DFT results

trigonal PtTlLiF6 in P-31c, No. 163 was studied in r2SCAN, where its Bader partial charge averaged over Li sites equals 0.92 e, its Bader partial charge averaged over Tl sites equals 0.95 e, its Bader partial charge averaged over Pt sites equals 2.01 e and its Bader partial charge averaged over F sites equals -0.65 e. Within r2SCAN, Cs2SrHgF6 in Fm-3m is found to have a valence-band separation Ev1 − Ev2 of 0.00 eV. Within r²SCAN+rVV10, monoclinic Bi3Te4O10Cl5 in C2/m, No. 12 is found to have a bulk modulus of elasticity of 49.4 GPa. Within r2SCAN, orthorhombic NdC6N9 in Cmcm, No. 63 is found to have a C44 of 6.5 GPa, a C55 of 20.7 GPa and a C66 of 16.5 GPa. tetragonal ZnFeSrP in P4/nmm, No. 129 was studied in r²SCAN+rVV10, where its maximum ρλ over the transport axes equals 67.8 ×10⁻¹⁶ Ω m². Within r2SCAN, YScCuAl in F-43m is found to have a CIELAB lightness of 73, a CIELAB a* of 3, a b* (CIELAB color) of 7 and a C*ab of 8. Pd5Au2Al in I4/mmm was studied in r2SCAN, where its ε2^inter(0.5 eV) equals 58, its ε2^inter(0.75 eV) equals 76, its ε2^inter(1 eV) equals 59, its ε2^inter(1.25 eV) equals 41, its ε2^inter(1.5 eV) equals 29 and its ε2^inter(2 eV) equals 20. rhombohedral Mg15Sc2Ba2 in R-3m, No. 166 was studied in r2SCAN, where its modulus of rigidity (G) equals 21.4 GPa, its Young's modulus (Y) equals 52.7 GPa, its Poisson's ratio equals 0.23, its mass density equals 2.36 g/cm³, its bulk modulus of elasticity equals 32.7 GPa and its elastic anisotropy (universal index) equals 0.07. Within r²SCAN+rVV10 shifted to the HSE06 gap, monoclinic C4H5CdClN2O3 in P2_1/c, No. 14 is found to have a n(589 nm) for E ⊥ bc of 1.59, a refractive index along the b axis at 589 nm of 1.83 and a refractive index nc at 589 nm of 1.84. Within r2SCAN, tetragonal Al2AuTc in P4/mmm, No. 123 is found to have an avg. Im ε_inter for λ from 800 to 2500 nm of 12. Within r²SCAN + spin-orbit coupling, rhombohedral AuSr2N in R3m, No. 160 is found to have a r2SCAN band gap with spin-orbit coupling of 0.72 eV. Within r²SCAN+U shifted to the HSE06 gap, Mn2HfF8 in C2/m is found to have a refractive index at 589 nm at 27° to the c axis of 1.53, a refractive index along the b axis at 589 nm of 1.54 and a RI at 589 nm (vibration direction 15° from a) of 1.55.